crystal	symmetry	case	theory	remark	theoretical band gap [eV]	expt.
silver tetrachloropalladate (Ag2PdCl4)	Cmce	-	hybrid DFT (HSE06)	-	2.61	-
SbI3Cl8	P-1	-	r2SCAN+rVV10	-	1.38	-
magnesium orthotitanate (Mg2TiO4)	Pnma	-	DD-r2SCANH	-	7.70	-
CrTh(PO4)2	P-1	-	r2SCAN+U	-	2.93	-
MoIrBe	Pnma	-	DFT (r2SCAN)	-	0.00	-
SnMoSiO7	P1	-	r2SCANh	-	3.88	-
KNd2NiO5	Immm	-	r2SCAN+U	4f levels left out	0.00	-
Ba2NiMnO6	R-3m	-	DFT (r2SCAN)	-	0.00	-
Au3SBr	Pmma	-	hybrid DFT (HSE06)	-	2.05	-
ZrTa6Nb2S	P4/nmm	no spin	DFT-PBE	-	0.00	-
MnNi3	I4/mmm	-	DFT (r2SCAN)	-	0.00	MnNi3 (ordered fcc, Pm-3m): band gap = 0 eV (metallic, no gap)
Ca2AsCl	R-3m	-	DD-RSH-CAM with spin-orbit coupling	-	2.53	-